DFT results

When LuRu (space group Pm-3m) is calculated with PBE, the enthalpy of formation is -0.37 eV atom⁻¹.
We ran r2SCAN+D4 on B₂H₅Cl (space group P2₁, no. 4) and found that its enthalpy of formation is -0.23 eV atom⁻¹.
When ZnMn₆O₇ (space group R-3, no. 148) is calculated with r2SCAN+U, the enthalpy of formation is -1.91 eV atom⁻¹.
When Ba2AsF (space group P4/nmm) is calculated with r2SCAN+rVV10, the enthalpy of formation is -2.38 eV atom⁻¹.